DFT results

Calculations on Mo₂S₃ (P2₁/m) with rev-vdW-DF2 yield a net spin moment of 0.00 μ_B/atom.
When SrO (Fm-3m) is measured, the bulk modulus is 89.28 GPa (298 K, isothermal). Calculations on rock-salt SrO (Fm-3m) with AM05 yield a bulk elastic modulus of 90 GPa.